[PBEsol ΔSCF on r²SCAN+rVV10 geometries] α-cristobalite SiO2(101) surface with 4.9 single silanol groups per nm², O atom (in HORu; bonded to H and Ru; accepting an H bond from O) of the adsorbed product of the step O-Ru(EtCp)* + H2O + H2O → O-Ru(OH)* + EtCpH + H2O (earlier: Ru(EtCp)(dmpd) binds at O-H and loses dmpd as Hdmpd; dmpd = 2,4-dimethylpentadienyl), surface concentration Γ = 0.61 nm⁻² (remark: its lab check passed, but had no case like this; the product may have lower forms): core-level O 1s binding energy (from the vacuum level of the adsorbate-free surface, calibrated to one measured line) = 537.86 eV, core-level O 1s binding-energy shift (relative to the substrate's own line) = -0.08 eV
[r²SCAN ΔSCF on r²SCAN+rVV10 geometries] bare (001) surface of monoclinic HfO2, surface O atom (bonded to 2 Hf, and to C of the adsorbate; level with the adsorbate-free surface's top heavy atom) beside intact adsorbed C2H4, surface concentration Γ = 0.95 nm⁻² (remark: its lab check passed, but had no case like this; the surface is metastable, as it has a lower form; a bond of the surface opens): core-level O 1s binding energy (from the vacuum level of the adsorbate-free surface, calibrated to one measured line) = 537.06 eV, core-level O 1s binding-energy shift (relative to the substrate's own line) = 1.01 eV, initial-state part of the O 1s shift (relative to the substrate's own line) = 0.49 eV, final-state (screening) part of the O 1s shift (relative to the substrate's own line) = 0.52 eV